Y2PTe2Se (P-3m1) by PBE → mean atomic volume 26 Å^3/atom
TaNb3Co8 (P-4m2), under biaxial strain of -2% in the (001) plane by LDA → mean atomic volume 12 Å^3/atom